Computed values

When the S_Si substitutional defect at a (0001) double Shockley SF (DSSF) with (6,2) stacking in SiC [P6_3mc] (polytype 4H, Zhdanov numbers along the outward normal of the Si face, net charge 0) is calculated with r2SCAN (VASP) (remark: not checked against measurements; a lower structure may be missing), the segregation energy (on the site nearest the fault plane, negative if bound, from the bulk's cubic site) is -0.133 eV and the segregation energy (on the lowest site near the fault, negative if bound, from the bulk's cubic site) is -0.145 eV.
When SiMe3(NHSiMe3) adsorbed on Si(111), with one H on each top Si atom (not dissociated, surface concentration 0.87E14 cm-2) is calculated with RPBE-D3//r2SCAN+rVV10 (remark: not checked against measurements), the adsorption energy (negative if bound) is -0.45 eV.
We ran HSE06 on r2SCAN geometries on an O atom (bonded to 2 In, 1 Ga and 1 Zn; 3.93 Å from the defect) at interstitial H (charge -1; as H on metal; nearest metals Zn at 1.6 Å, In at 1.8 Å, Zn at 3.0 Å, Ga at 3.2 Å and In at 3.3 Å) in amorphous InGaZnO4 (cooled at 270 K/ps) (remark: such values missed their lab check; a learned potential made the glass; usually not the lowest form at this charge; includes a lasting rearrangement of the glass; the sign means little, as η is near 1) and found that its quadrupole coupling C_Q of ¹⁷O is 3.19 MHz.
When a Ga dangling bond with two As and one O back-bond near the Al2O3/cation-terminated In0.5Ga0.5As(001) interface (0.5 Å into the In0.5Ga0.5As from interface 2, the lower cation-terminated (001) face of In0.5Ga0.5As against Al2O3, total charge +1, reaction: Ga-H → bare Ga + H in a nearby bond) is calculated with HISS (remark: one path at one site in one model; the bonds that change differ from those named; an end point may not be fully relaxed; the products have a lower arrangement; not checked against measurements), the reverse barrier is 0.31 eV.
When Gd-substituted Pbca Hf0.5Zr0.5O2 (antipolar orthorhombic), Gd/(all cations) = 6.25%, compensating O vacancy site fraction = 1.56% (in-plane lattice fixed to the polar phase's (111) plane at +2% biaxial strain, most stable orientation of this phase, one Hf15Zr15Gd2O63 special quasirandom structure) is calculated with LDA (remark: not checked against measurements; 4f levels left out), the computed band gap (counting any defect levels) is 3.58 eV.
When SiF3CH3(ads) → CH3(ads) + SiF3(ads) on Ir(111) is calculated with optB88-vdW//rev-vdW-DF2 (remark: the same calculation in rev-vdW-DF2 missed its lab check; a much lower path may exist; DFT didn't follow the whole path), the activation barrier from the adsorbed reactant is 1.23 eV and the energy of the transition state relative to the gas-phase reactant is 0.84 eV.
When one triplet O2 molecule in amorphous HfSiO4 (at one cell's lowest site, centred 2.65 Å from the nearest atom of the undisturbed glass, closest contact O to O 2.74 Å) is calculated with PBE0-D3(BJ) on r2SCAN+rVV10 geometries (remark: not checked against measurements; a learned potential made the glass; the search can miss sites where the gas takes an electron or reacts), the solution energy (from the free gas, negative if bound) is -0.01 eV.
When the gas-phase dissociative ionization e⁻ + AsO2H → As(O)H⁺ (rearranged) + O + 2 e⁻ is calculated with CCSD(T)//ωB97X-D3(BJ) (remark: not checked against measurements), the thermochemical threshold energy at 0 K is 11.95 eV.
We ran r2SCAN on a Zn atom (bonded to 4 O; 3.98 Å from the defect) at an O vacancy (charge +2; the missing O was bonded to 1 Ga and 2 Zn; nearest metals Zn at 1.9 Å, Ga at 2.4 Å, Zn at 2.5 Å, Ga at 2.8 Å and Zn at 3.6 Å) in amorphous In-Ga-Zn-O (In:Ga:Zn = 1:3:6) (remark: not checked against measurements; a learned potential made the glass; without the cell's charged background, about 0.2 eV higher per unit of positive charge; with the core hole its sign may differ) and found that its initial-state Zn 1s binding-energy shift (relative to its element's mean in the defect-free film) is 0.25 eV and its initial-state Zn 1s binding-energy shift (relative to the same atom without the defect) is -0.13 eV.
When HfNiGa [P-62m] (r2SCAN-relaxed structure) is calculated with LAK, the product ρλ of resistivity and mean free path (constant mean free path, along a) is 465 ×10⁻¹⁶ Ω m², the product ρλ of resistivity and mean free path (constant mean free path, along c) is 8.79 ×10⁻¹⁶ Ω m² and the product ρλ of resistivity and mean free path (constant mean free path, from the conductivity's mean over directions) is 25.4 ×10⁻¹⁶ Ω m².
When the gas-phase electron-impact dissociative ionization e + CoCl2(OH2) → CoCl2⁺ + H2O + 2e is calculated with r2SCAN-D4//ωB97X-D3(BJ) (remark: not checked against measurements), the thermochemical threshold energy at 0 K is 10.64 eV.
We ran r2SCAN+rVV10 on the reaction Si-O + HF → Si-F + H-O of one molecule with one Si-O bond in Zn2SiO4 (amorphous) (one reaction site chosen for a low transition state: 1.64 Å bond, attacked Si 4-fold coordinated by O, leaving O linked to 1 Si and 2 Zn, making angles of 108° and 125° with the bond) (remark: barely checked against measurements; a learned potential made the glass; other bonds change too; probably about 0.2 eV too low, to judge by coupled cluster on molecules; the search is unsure in glasses with a metal; the molecule is no longer intact at the start; a higher saddle may lie on the way) and found that its activation barrier (from the molecule's lowest state beside the bond) is 0.59 eV.